Simulation summary

At the RPBE//rev-vdW-DF2 level, CH3OH* → CH3O* + H* on Ru(0001) precovered with 11.8 F/nm² (lateral cell area: 1.02 nm²) (remark: the barrier may be too high, as the path starts above the reactants' lowest state) shows an activation energy from the adsorbed reactant of 2.06 eV, a reverse activation barrier from the separately adsorbed products of 0.89 eV, a transition-state energy referenced to the vapour-phase reactant of 1.52 eV and a change in apparent activation energy relative to the clean surface, both measured from the gas phase of 0.80 eV.
According to RPBE//rev-vdW-DF2, the elementary step *BOC(CH3)(CHC(CH3)(O)) → *acac + *B over Mo(111) (acac: acetylacetonate) has an activation energy from the adsorbed reactant of 0.76 eV.
At the r²SCAN+rVV10//rev-vdW-DF2 level, the reaction ZrCpCl3* → Zr(cyclo[CCHCHCHCH])Cl3* + H* on Si-terminated ZrSi2(021) (axes c < a < b) (remark: the same calculation in rev-vdW-DF2 missed its lab check; the barrier may be too low, as DFT didn't follow the whole path) shows an activation energy from the adsorbed reactant of 1.30 eV and a transition-state energy referenced to the vapour-phase reactant of -0.24 eV.
At the RPBE//rev-vdW-DF2 level, the SiH3N(CH3)2* → N(CH3)2* + SiH3* step on Si-terminated C54 TiSi2(111) at an Ti pre-coverage of 17.6 nm⁻² (lateral cell area: 1.36 nm²) (remark: the program warned about an electronic state; an adsorbed state may be short-lived; it may split as it lands) shows an activation energy from the adsorbed reactant of 0.17 eV.
At the optB88-vdW//rev-vdW-DF2 level, scission of surface-bound CC(O)CHCO into surface-bound OCCHCO and a carbon adatom on Rh(100) (remark: the same calculation in rev-vdW-DF2 missed its lab check) shows an activation energy from the adsorbed reactant of 0.84 eV.
According to RPBE//rev-vdW-DF2, the reaction Ir(Cp)* → Ir(cyclo[CCHCHCHCH])* + H* on Ir(100) has an activation energy from the adsorbed reactant of 1.86 eV.
At the optB88-vdW//rev-vdW-DF2 level, the reaction RuCp2* → Ru(cyclo[CCHCHCHCH])(Cp)* + H* on Al/Ru-terminated RuAl(110) (remark: the same calculation in rev-vdW-DF2 missed its lab check) shows an activation energy from the adsorbed reactant of 0.32 eV and a transition-state energy referenced to the vapour-phase reactant of -0.55 eV.
At the RPBE//rev-vdW-DF2 level, the reaction Al(CH3CH(CH2)CH3)(acac)* → Al(acac)* + CH3CH(CH2)CH3* on Al/Cu-terminated θ-CuAl2(101) (acac: acetylacetonate) shows an activation energy from the adsorbed reactant of 1.12 eV.